{"formula": "coherent epitaxial Au layer on clean TiN(100)", "case": "2 monolayers", "xc": "r2SCAN+rVV10", "work function, φ [eV]": 5.37, "d_min between first-ML atoms and substrate Ti [Å]": 2.72, "Bader charge q per atom, first atomic layer [e]": -0.18, "layer-resolved Hirshfeld spin moment per atom of the top layer, absolute value [Bohr magnetons]": 0.00, "top-layer εd relative to EF [eV]": -3.30}